First-principles data

We ran PBEsol on the band of the symmetric Ru-C stretch of CH2 bonded to C and three Ru (mixed with the skeletal bend at Ru bonded to C and 9 Ru; one mode per cell) at the reacting site before the step ZnEt* → Zn* + Et* (earlier: ZnEt2 dissociates at its bond to Et) on Ru(0001) (clean) (computational cell 1.0 nm² in area) (remark: such values missed their lab check in r2SCAN+rVV10) and found that its harmonic wavenumber is 381 cm-1.

When a loss peak (mostly the O-H stretch of OH bonded to Hf; the lower in wavenumber of 2 such) in the infrared difference spectrum (after less before, reacting groups only, field normal to the surface, 20 cm-1 line width) of the step O-HfCl(OH)2* + H2O → O-Hf(OH)3* + HCl (earlier: HfCl4 binds at O-H and loses Cl as HCl, then H2O replaces the grafted group's Cl with OH, releasing HCl (twice)) on α-cristobalite SiO2(101) with 4.9 single silanols per nm² (1.6 nm² cell) is calculated with r²SCAN+rVV10 (remark: such values missed their lab check in r2SCAN+rVV10; the product may have lower forms), the harmonic wavenumber is 3798 cm-1.

When the band of the C-H stretch of CH bonded to three Si (one mode per cell) at the reacting site before the step Cl* + H* → HCl(g) (at neighbouring atoms of two dimers in one row (Si-Cl and C-H)) on Si(001)-2×1 without spectator adsorbates (computational cell 2.4 nm² in area) is calculated with r²SCAN+rVV10, the harmonic wavenumber is 3001 cm-1, the anharmonic wavenumber (Morse estimate) is 2867 cm-1 and the harmonic wavenumber with D in place of H is 2202 cm-1.

When the band of the rock of NH2 bonded to Si (the higher in wavenumber of 2 such; one mode per cell) at the reacting site before the step N-H* + SiMe3(NMe2) → N-SiMe3* + HNMe2 on a-Si$_3$N$_4$ surface (4.3 NH$_2$ nm⁻², 4.3 NH nm⁻²) (computational cell 1.2 nm² in area) is calculated with PBEsol (remark: such values missed their lab check in r2SCAN+rVV10; one small patch, and a learned potential made the glass), the harmonic wavenumber is 932 cm-1.

We ran r²SCAN+rVV10 on the band of the skeletal bend at Si bonded to three F and Ir (the lower in wavenumber of 2 such; 2 modes per cell) at the reacting site before the step F* + SiF3* → SiF4 (earlier: SiF4 dissociates at its bond to F) on Ir(111) (clean) (computational cell 1.0 nm² in area) (remark: such values missed their lab check in r2SCAN+rVV10) and found that its harmonic wavenumber (intensity-weighted mean) is 314 cm-1.

We ran r²SCAN+rVV10 on the band of the antisymmetric C-H stretch of CH3 bonded to C (2 modes per cell) at the reacting site after the step O-H* + Ru(EtCp)(dmpd) → O-Ru(EtCp)* + Hdmpd (dmpd = 2,4-dimethylpentadienyl) on hydroxylated monoclinic HfO2(-111), with 2.3 terminal OH and 2.3 bridging OH per nm² (1.3 nm² cell) (remark: such values missed their lab check in r2SCAN+rVV10; the product may have lower forms) and found that its harmonic wavenumber (intensity-weighted mean) is 3086 cm-1, its anharmonic wavenumber (Morse estimate) is 2961 cm-1 and its harmonic wavenumber with D in place of H is 2284 cm-1.

When the band of the wag of H bonded to B and Si (mixed with the motion of the slab's own bonds; twist of BH2 bonded to two Si; one mode per cell) at the reacting site after the step B2H6(g) → BH3* + BH3(g) (at the two atoms of one dimer (bare Si and bare Si)) on otherwise H-saturated 2×1 Si$_{0.25}$Ge$_{0.75}$(001) surface (computational cell 2.5 nm² in area) is calculated with rev-vdW-DF2 (remark: the product may have lower forms), the harmonic wavenumber is 434 cm-1.

We ran rev-vdW-DF2 on the band of the C-C stretch of CH3 bonded to C (mixed with the rock of CH3 bonded to C; symmetric N-C stretch of CH bonded to two C and N; the highest in wavenumber of 3 such; one mode per cell) at the reacting site after the step SiH3(NiPr2) → SiH3* + NiPr2* on Mo(110) (clean) (computational cell 1.1 nm² in area) (remark: such values missed their lab check in r2SCAN+rVV10; the product may have lower forms) and found that its harmonic wavenumber is 899 cm-1.

When a boron-on-magnesium substitution paired with a fluorine-on-oxygen substitution (B$_\text{Mg}$–F$_\text{O}$) in rock-salt MgO (charge -1, C1 but nearly Cs symmetry, local vibrational mode: the only one, mainly a stretch of O-B) is calculated with HSE06 at r²SCAN's lattice (remark: its lab check passed, but had no case like this), the harmonic wavenumber is 1074 cm-1.

When a nitrogen-on-oxygen substitution paired with a zinc-on-copper substitution (N$_\text{O}$–Zn$_\text{Cu}$) in cuprite Cu$_2$O (charge 0, C3v symmetry, local vibrational mode: the highest of 2, mainly a stretch of Zn-N) is calculated with PBEsol at r²SCAN's lattice (remark: its lab check passed, but had no case like this), the harmonic wavenumber is 684 cm-1.

When an arsenic vacancy paired with interstitial hydrogen (V$_\text{As}$–H$_\text{i}$) in CuAu-type InGaAs$_2$ (In and Ga in alternate (001) planes (the real alloy is mostly random), charge +2, C2v symmetry, local vibrational mode: the 2nd highest of 3, a bend or wag of H across its bonds to In and In) is calculated with PBEsol at r²SCAN's lattice (remark: the structure may be metastable in r2SCAN), the harmonic wavenumber (64-site cell, one k-point) is 659 cm-1.

When a calcium-on-aluminum substitution paired with interstitial hydrogen (Ca$_\text{Al}$–H$_\text{i}$) in wurtzite AlN (P6$_3$mc, No. 186) (charge +1, C1 symmetry, local vibrational mode: the 3rd highest of 3, a bend or wag of H across its bond to N) is calculated with RPBE at r²SCAN's lattice, the harmonic wavenumber is 993 cm-1.

When the band of the O-H stretch of hydrogen-bonded OH bonded to two Zr (the lower in wavenumber of 2 such; one mode per cell) at the reacting site after the step O-H* + SiMe3(NMe2) → O-SiMe3* + HNMe2 on hydroxylated m-ZrO$_2$(001) surface at a bridging OH coverage of 7.5 nm⁻² (computational cell 1.1 nm² in area) is calculated with r²SCAN+rVV10 (remark: such values missed their lab check in r2SCAN+rVV10; the product may have lower forms), the harmonic wavenumber is 3373 cm-1 and the harmonic wavenumber with D in place of H is 2456 cm-1.

We ran r²SCAN+rVV10 on a gain peak (mostly the antisymmetric deformation of CH3 bonded to N; the higher in wavenumber of 2 such) in the infrared difference spectrum (after less before, reacting groups only, field normal to the surface, 20 cm-1 line width) of the step Hf(NMe2)4 → Hf(NMe2)3* + NMe2* on bare Ge(100), with buckled dimers (p(2×2)) (1.3 nm² cell) (remark: the product may have lower forms) and found that its harmonic wavenumber is 1499 cm-1.

When Zr on La's site next to interstitial H in hexagonal La2O3 (P-3m1) (charge 0, C1 but nearly Cs symmetry, local vibrational mode: the highest of 5) is calculated with HSE06 at r²SCAN's lattice (remark: the structure may be metastable in r2SCAN), the harmonic wavenumber (70-site cell, one k-point) is 1111 cm-1.

We ran r²SCAN+rVV10 on the band of the bend of OH bonded to Si (mixed with the Si-O stretch of OH bonded to Si; motion of the slab's own bonds; 7 modes per cell) at the reacting site after the step O-H* + HfCl4 → O-HfCl3* + HCl on 4H-SiC(0001) with one Si–OH bond at every outermost Si atom (computational cell 1.0 nm² in area) (remark: an idealized termination; the product may have lower forms) and found that its harmonic wavenumber (intensity-weighted mean) is 983 cm-1 and its harmonic wavenumber with D in place of H is 731 cm-1.

We ran RPBE at r²SCAN's lattice on a beryllium-on-indium substitution paired with a phosphorus-on-indium antisite defect (Be$_\text{In}$–P$_\text{In}$) in ZB InP (charge -1, Cs symmetry, local vibrational mode: the highest of 13 found about its light atoms) (remark: further local modes may be missing; the cell may be too small) and found that its harmonic wavenumber (64-site cell, one k-point) is 497 cm-1.

We ran r2SCAN on a magnesium-on-gallium substitution paired with a manganese-on-gallium substitution (Mg$_\text{Ga}$–Mn$_\text{Ga}$) in wurtzite GaN (charge -1, Cs symmetry, local vibrational mode: the highest of 4, mainly a stretch of N-Mg, in a phonon gap) (remark: its lab check passed, but had no case like this) and found that its harmonic wavenumber is 497 cm-1 and its harmonic wavenumber (²⁶Mg in place of ²⁴Mg at the defect's Mg) is 495 cm-1.